tetrapotassium divanadate (K4V2O7) (C2)
functional: r2SCAN
magnetic moment: 0.00 Bohr magnetons per atom

SrTiGeO5 (C2/c)
functional: r2SCAN
bulk modulus K: 127 GPa